crystal, system, functional, remark, (2-/1-) level relative to the valence band maximum [eV], "shift per unit pressure of the (-1/-2) defect level measured from the valence band edge, E_T − E_V [meV/GPa]", "shift per unit pressure of the (-1/-2) trap depth measured from the conduction band edge, E_C − E_T [meV/GPa]"
w-aluminum nitride, "Ag atom occupying an Al lattice site (AgAl), global-minimum configuration found for each charge state", DFT (r2SCAN), not checked against measurements, 2.08, 10, 32